DFT results

the Co4Cu3 (11-20) surface [R-3m] (d_slab = 4.9 Å) was studied in r2SCAN meta-GGA, where its specific surface energy equals 2.2 J/m².